Simulation summary

Formula & Space group & Theory & Mixing enthalpy (reference states: Ge and Si, both in space group Fd-3m) [meV atom⁻¹] \\
\hline
Si3Ge5 & P-43m, no. 215 & DFT (LDA) & 17.75 \\